DFT results

Calculations on gold as a solute on the (111) face of copper (space group No. 225) (unreconstructed (332) vicinal face, close-packed B ledges with triangular microfacets, 11.7 Å terraces, Au(ad) in an hcp hollow on the terrace, one per 7.6 Å of ledge) with GGA-PBEsol yield a height relative to the unrelaxed terrace of 1.96 angstrom and a d_min(Au-Cu) of 2.49 angstrom.
With GGA-PBEsol, we obtain for indium as a solute on the (111) face of cobalt metal (space group No. 225) (fcc-site adsorption of atomic In on the terrace, line density 1 per 7.3 Å of step, non-reconstructed (332) vicinal face with close-packed B steps (triangular risers), 11.3 Å terrace width) a height relative to the unrelaxed terrace of 2.18 angstrom and a d_min(In-Co) of 2.64 angstrom.
Calculations on manganese as a solute on the (0001) face of elemental ruthenium (space group No. 194) (manganese replacing a surface-layer ruthenium atom in the middle of the terrace, one solute per 8.1 Å of step, for the close-packed B step with a triangular microfacet on unreconstructed vicinal (01-19), terraces of mean width 10.5 Å separated by alternating A and B steps) with GGA-PBEsol yield a height relative to the unrelaxed terrace of -0.04 angstrom and a d_min(Mn-Ru) of 2.58 angstrom.
With GGA-PBEsol, we obtain for atomic C_ads on the (110) face of ruthenium monoaluminide (space group No. 221) (surface: vicinal (5 4 -1), unreconstructed, step direction: [1-11], terrace width: 10.9 Å, coverage: 1 C per 10.3 Å of step, site: terrace center, Ru neighbors: 1 (terrace)) a height relative to the unrelaxed terrace of 1.88 angstrom and a d_min(C-Ru) of 1.69 angstrom.